First-principles data

An O atom (neighbours In at 2.07 Å (which has 5 O), In at 2.13 Å (6 O), In at 2.15 Å (6 O), In at 2.54 Å (4 O); 3.6 Å from the defect) at an O vacancy holding one H (charge -1; as H on metal; the missing O was bonded to 1 In and 2 Ga; nearest metals Ga at 1.7 Å, In at 1.8 Å, Ga at 2.1 Å, Ga at 3.0 Å and Ga at 3.5 Å) in amorphous phase of In-Ga-Zn-O with 2:3:1 cation stoichiometry was studied in r2SCAN ΔSCF (remark: not checked against measurements; a learned potential made the glass; the structure isn't a minimum in HSE06; metals trap two of the electrons, and in HSE06 such forms are almost never as stable as charge +1; includes a lasting rearrangement of the glass; without the cell's charged background, about 0.2 eV higher per unit of positive charge), where its O 1s chemical shift in binding energy, referenced to the average of all O sites in the defect-free film equals -0.61 eV.

A Mn-on-In substitution in ordered In0.125Al0.875N (Cm) (an ordered alloy) was studied in hybrid DFT (HSE06) (remark: this method missed its lab check), where its upper limit of the stable charge-state range equals 2 e and its lowest value of q among the stable charge states equals -1 e.

rutile TiO2 with 2 Sc_Ti and 1 V_O per 8-f.u. cell (lowest arrangement found, (110) film clamped to the lattice of MoO2, space group Cm, the ideal rutile cell's axes a ≤ b) was studied in r2SCAN+rVV10 (remark: not checked against measurements; for one orientation of the dopants; the film keeps a shear from its dopants' order), where its cell parameter a equals 4.983 Å, its b-axis length equals 4.994 Å and its c-axis length equals 2.782 Å.

An ordered monolayer of the phosphonic acid C2H7O3P (R-PO(OH)2 → RPO3H* + ½ H2, R = ethyl) on bare Ag(111) surface (3.97 molecules per nm², 2 per cell) was studied in rev-vdW-DF2 (remark: this kind of calculation missed its lab check; such changes were mostly too negative), where its work function change upon coating equals -0.65 eV.

Within PBEsol on r2SCAN geometries, K substituted at the Pd position in non-crystalline Pd80Si20 (mean over sites) (remark: not checked against measurements; a learned potential made the glass; some hops differ from the host atom's; only 1 site gave a value; sites were chosen for an easy hop of the host's atom) is found to have an attractive interaction energy with a neighbouring Pd vacancy (negative if repulsive) of 1.20 eV.

Within rev-vdW-DF2, an ordered monolayer of the carboxylic acid C9H18O2 (R-COOH → RCOO* + ½ H2, R = octyl) on clean RuAl(110) surface (5.32 molecules per nm², 2 per cell) (remark: r2SCAN+rVV10's magnetism here may be an artefact) is found to have a N_gauche in the tails of 0 per cell, an average number of molecule–surface bonds of 2 per molecule, a distance from the adsorbed molecule's O to the surface Al it is bonded to of 1.88 Å and an average O–Ru bond length (molecule–surface) of 2.12 Å.

Ni6 cluster adsorbed on clean TaC(100) (unreacted with the surface) was studied in RPBE (remark: the same calculation in r2SCAN+rVV10 missed its lab check; the heaped form may be barely stable, or a saddle), where its energy of the non-flat (heaped or upright) geometry referenced to the flat-lying geometry equals 0.19 eV.

An O atom (bonded to 2 Ga and 1 Zn; 3.14 Å from the defect) at an O vacancy (charge 0; the missing O was bonded to 1 In and 2 Zn; nearest metals Zn at 1.6 Å, Zn at 1.6 Å, In at 2.1 Å, Zn at 2.8 Å and In at 3.0 Å) in amorphous phase of In-Ga-Zn-O with 1:1:2 cation stoichiometry was studied in HSE06 on r2SCAN geometries (remark: such values missed their lab check; a learned potential made the glass), where its electric quadrupole coupling constant C_Q of the O-17 nucleus equals 6.17 MHz.